DFT results

HI on the Si-terminated tetragonal WSi2(112) surface at an initial O coverage of 14.5 atoms/nm², surface cell area 1.24 nm² by rev-vdW-DF2 (remark: the surface itself rearranges; the layer has a lower arrangement that the search missed; may include a further rebuilding of the surface) → shortest bond from adsorbate I to surface Si 2.99 Å, I-H bond length within the adsorbate 1.64 Å